| compound | space group | case | theory | remark | substitution energy E_sub [eV] |
|---|---|---|---|---|---|
| Mo3WS4Te4 | P-6m2 | Se on the S site (SeS) (next to 3 Mo), 1 in 16 | vdW-DF3-opt1 | - | 0.40 |
| ilmenite-type zinc metastannate | - | Ag on the Sn site (AgSn), 1 in 8 | vdW-DF-C09 | doubtful: it includes the strain energy of another functional's geometry | 5.87 |